Ag2HgGeS4 in I-4; PBE+D3(BJ); m$_{e}$* 0.07 m0
ordered Si$_{0.75}$Ge$_{0.25}$O$_{2}$ in Pmmm, +1.5% uniaxial strain along [100], other dimensions held; GLLB-SC; m$_{e}$* 0.46 m0
CsLuTi$_{2}$O$_{6}$ in Amm2; r2SCAN; m$_{e}$* 1.60 m0
LiAgCl$_{2}$ in P4/mmm; PBEsol; m$_{e}$* 0.29 m0
Ba$_{2}$LiScO$_{4}$ in P4/mmm; RPBE; m$_{e}$* 0.54 m0
InAlO$_{3}$ in P6$_{3}$/mmc; PBE; m$_{e}$* 0.26 m0
Pb$_{2}$SnTiO$_{6}$ in P4mm; PBE; m$_{e}$* 0.46 m0
CdZn$_{3}$S$_{3}$Se in Cm, +1.6% biaxial strain in the (001) plane, other dimensions held; PBE; m$_{e}$* 0.13 m0
MgZnSc$_{4}$Se$_{8}$ in F$\bar{4}$3m, -3% biaxial strain in the (001) plane; PBEsol; m$_{e}$* 0.25 m0
Cs$_{4}$BiTaCl$_{12}$ in R$\bar{3}$m, +0.5% biaxial strain in the (0001) plane; PBE (remark: doubtful: the result may have an error that comes from the set-up or the analysis); m$_{e}$* 5.16 m0
boron subphosphide in R$\bar{3}$m; GLLB-SC; m$_{e}$* 0.37 m0
AlBN$_{2}$ in P$\bar{4}$m2; r2SCAN; m$_{e}$* 0.40 m0
In$_{4}$Ga$_{3}$P$_{6}$As in Cm; PBEsol; m$_{e}$* 0.06 m0
triclinic CaGe$_{2}$O$_{5}$, +3% uniaxial strain along [010]; revPBE+D3(BJ); m$_{e}$* 0.34 m0
HfSiC$_{2}$ in P3m1; PBEsol; m$_{e}$* 0.58 m0
theta-alumina, -1% biaxial strain in the (001) plane; PBE+D3; m$_{e}$* 0.39 m0
W3MoSe8 in P-6m2, on the lattice of W3MoS8; r2SCAN; m$_{e}$* 0.38 m0
ZrGe$_{3}$Si$_{2}$N$_{8}$ in Pm; PBEsol; m$_{e}$* 0.36 m0
SnHfS$_{4}$ in P3m1, on the lattice of SnPtS4; rVV10; m$_{e}$* 0.55 m0
magnesium oxide, +1.6% biaxial strain in the (001) plane; PBEsol; m$_{e}$* 0.34 m0
CsAu$_{3}$PCl in P3m1; PBE; m$_{e}$* 0.16 m0
InScO$_{3}$ in P6$_{3}$/mmc; PBEsol; m$_{e}$* 0.29 m0
ScAlZrO$_{5}$ in Amm2, at 6 GPa; WC; m$_{e}$* 1.88 m0
α-quartz silica in P3$_{2}$21; PBEsol; m$_{e}$* 0.50 m0 [experiment: SiO2 (amorphous): electron mass = 0.5 m_e (film, tunnelling effective mass, thermally grown thin oxide, Fowler-Nordheim tunnelling)]
InAl$_{2}$As$_{2}$Sb in Imm2, -1% uniaxial strain along [001]; PBEsol; m$_{e}$* 0.06 m0
Sr2HfTiO6 in Pmm2, +2.25% uniaxial strain along [100], other dimensions held; revPBE; m$_{e}$* 1.48 m0
Sc$_{2}$InGaO$_{6}$ in R3, +1.5% biaxial strain in the (0001) plane, other dimensions held; r2SCAN; m$_{e}$* 0.42 m0
In$_{5}$AlN$_{6}$ in P31m; SCAN; m$_{e}$* 0.08 m0
HfP2S6 in Fdd2; PBE; m$_{e}$* 1.59 m0
Zr$_{2}$SiGeO$_{8}$ in Pmmm, -1.5% biaxial strain in the (010) plane, other dimensions held; PBEsol; m$_{e}$* 0.52 m0
GeSi$_{5}$C$_{6}$ in P31m, +1% biaxial strain in the (10-10) plane, other dimensions held; GFN1-xTB (tight binding); m$_{e}$* 0.52 m0
Ruddlesden-Popper Sr$_{2}$ZrO$_{4}$ in I4/mmm; MS2 (remark: doubtful); m$_{e}$* 0.53 m0